Calculated properties

We ran PBE0-D3(BJ)//ωB97X-D3(BJ) on the gas-phase dissociation V(vinyl)4 → V(vinyl)3 + C2H3 (remark: not checked against measurements) and found that its bond dissociation energy at 0 K is 2.16 eV.
When the gas-phase dissociation Y(NH2)(NMe2)2 → Y(NMe2)2 + NH2 is calculated with ωB97M-V//ωB97X-D3(BJ) (remark: not checked against measurements), the bond dissociation energy at 0 K is 4.22 eV.
We ran CCSD(T)//ωB97X-D3(BJ) on the gas-phase dissociation ZnCpCl → ZnCp + Cl (remark: not checked against measurements) and found that its bond dissociation energy at 0 K is 4.41 eV.
When the gas-phase dissociation ScCl3(NHMe2) → ScCl3 + HNMe2 is calculated with CCSD(T)//ωB97X-D3(BJ) (remark: not checked against measurements), the bond dissociation energy at 0 K is 1.96 eV.
When the gas-phase dissociation Ti(OMe)4(AsH3) → Ti(OMe)3(AsH3) + OCH3 is calculated with ωB97M-V//ωB97X-D3(BJ) (remark: not checked against measurements), the bond dissociation energy at 0 K is 3.95 eV.
We ran r2SCAN-D4//ωB97X-D3(BJ) on the gas-phase dissociation PH2(hmds) → PH(hmds) + H (hmds: bis(trimethylsilyl)amido) (remark: not checked against measurements) and found that its bond dissociation energy at 0 K is 3.01 eV.
We ran r2SCAN-D4//ωB97X-D3(BJ) on the gas-phase dissociation Mg(NH2)(NHtBu) → Mg(NHtBu) + NH2 (remark: not checked against measurements) and found that its bond dissociation energy at 0 K is 3.36 eV.
When the unimolecular gas-phase decomposition of Co(CF3)(CO)4 to Co(CF3)(CO)3 + CO is calculated with r2SCAN-D4//ωB97X-D3(BJ) (remark: not checked against measurements; a ground state's spin is unsure), the bond dissociation energy at 0 K is 1.67 eV.
When the gas-phase dissociation VCl3(NEt2) → VCl3 + NEt2 is calculated with PBE0-D3(BJ)//ωB97X-D3(BJ) (remark: not checked against measurements), the bond dissociation energy at 0 K is 2.67 eV.
When the gas-phase dissociation GaMe2(hmds) → GaMe(hmds) + CH3 (hmds: bis(trimethylsilyl)amido) is calculated with r2SCAN-D4//ωB97X-D3(BJ) (remark: not checked against measurements), the bond dissociation energy at 0 K is 2.95 eV.
We ran CCSD(T)//ωB97X-D3(BJ) on cleavage of the CF3CF2CHOH–H bond in gas-phase C2F5CH2OH (parent molecule: 2,2,3,3,3-pentafluoro-1-propanol) (remark: not checked against measurements) and found that its bond dissociation energy at 0 K is 4.06 eV.
When the gas-phase dissociation WCl5(NEt2) → WCl5 + NEt2 is calculated with B2GP-PLYP-D3(BJ)//ωB97X-D3(BJ) (remark: not checked against measurements), the bond dissociation energy at 0 K is 2.58 eV.
When the gas-phase dissociation AlMe(NiPr2) → Al(NiPr2) + CH3 is calculated with CCSD(T)//ωB97X-D3(BJ) (remark: not checked against measurements), the bond dissociation energy at 0 K is 1.62 eV.
We ran CCSD(T)//ωB97X-D3(BJ) on the gas-phase dissociation ZnCl2(SMe2) → ZnCl(SMe2) + Cl (remark: not checked against measurements) and found that its bond dissociation energy at 0 K is 4.64 eV.
When the gas-phase dissociation TiCl4(NCMe) → TiCl3(NCMe) + Cl (NCMe: acetonitrile) is calculated with CCSD(T)//ωB97X-D3(BJ) (remark: not checked against measurements; some of this molecule's thresholds have a large triples correction), the bond dissociation energy at 0 K is 3.23 eV.
We ran r2SCAN-D4//ωB97X-D3(BJ) on the gas-phase dissociation GaMe3(thf) → GaMe2(thf) + CH3 (thf: tetrahydrofuran) (remark: not checked against measurements) and found that its bond dissociation energy at 0 K is 3.13 eV.